{"compound": "CaTiF5", "space_group": "C2/c", "method": "r²SCAN+U+rVV10", "shear elastic modulus [GPa]": 29, "modulus of elasticity [GPa]": 78}
{"compound": "Ti2In2N", "space_group": "R-3m", "method": "r2SCAN", "shear elastic modulus [GPa]": 57, "modulus of elasticity [GPa]": 145}
{"compound": "VIn₃O₆", "space_group": "R3, #146", "method": "r²SCAN+U", "shear elastic modulus [GPa]": 57, "modulus of elasticity [GPa]": 154}
{"compound": "KCaSiO3(OH)", "space_group": "P21", "method": "r²SCAN+rVV10", "shear elastic modulus [GPa]": 45, "modulus of elasticity [GPa]": 113}
{"compound": "Sr₃BO₃P", "space_group": "P6₃/mmc, #194", "method": "r2SCAN", "shear elastic modulus [GPa]": 41, "modulus of elasticity [GPa]": 101}
{"compound": "MoWV₃", "space_group": "C2/m, #12", "method": "r2SCAN", "shear elastic modulus [GPa]": 45, "modulus of elasticity [GPa]": 128}
{"compound": "Gd2Fe2CP2", "space_group": "C2/m", "method": "r2SCAN", "shear elastic modulus [GPa]": 67, "modulus of elasticity [GPa]": 162}
{"compound": "KSb₂Se₄", "space_group": "P1̄, #2", "method": "r2SCAN", "shear elastic modulus [GPa]": 8, "modulus of elasticity [GPa]": 21}
{"compound": "BaCdPF", "space_group": "P4/nmm", "method": "r2SCAN", "shear elastic modulus [GPa]": 29, "modulus of elasticity [GPa]": 74}
{"compound": "chondrodite (Mg₅Si₂O₈F₂)", "method": "r²SCAN+rVV10", "shear elastic modulus [GPa]": 79, "modulus of elasticity [GPa]": 197}
{"compound": "Sc₅Li₃S₈", "space_group": "R3̄m, #166", "method": "r2SCAN", "shear elastic modulus [GPa]": 52.9, "modulus of elasticity [GPa]": 128}
{"compound": "Ru₂GdBa₃O₉", "space_group": "P6₃/mmc, #194", "method": "r2SCAN", "shear elastic modulus [GPa]": 50, "modulus of elasticity [GPa]": 133}
{"compound": "Al2CO", "space_group": "R-3m", "method": "r2SCAN", "shear elastic modulus [GPa]": 137, "modulus of elasticity [GPa]": 335}
{"compound": "Mg2FeO4", "space_group": "Cmmm", "method": "r²SCAN+U", "shear elastic modulus [GPa]": 93, "modulus of elasticity [GPa]": 228}
{"compound": "epsilon-titanium monoxide", "method": "PBEsol", "shear elastic modulus [GPa]": 145, "modulus of elasticity [GPa]": 362}
{"compound": "HgCa₄O₅", "space_group": "C2/m, #12", "method": "r2SCAN", "shear elastic modulus [GPa]": 54, "modulus of elasticity [GPa]": 140}